| formula | system | method | remark | kB T² d ln k/dT for the reaction from the adsorbed state at 250 °C [eV] | log10 of the surface reaction rate constant relative to the adsorbed state, k in s⁻¹, T = 250 °C |
|---|---|---|---|---|---|
| amorphous SiO₂ film surface with an areal OH density of 4.1/nm² | reaction OH* + imidazole → N2C3H3* + H2O, at a gas pressure of 10 Pa, in a 1.45 nm² simulation cell | transition-state theory on ωB97M-V//r2SCAN+rVV10 | r2SCAN+rVV10 missed its lab check on sticking probabilities; one patch of a glass that a learned potential made; the adsorbed and transition states count from slightly different forms of the surface; the reference surface relaxed to a lower form; the slab has a lower form | 2.07 | -8.6 |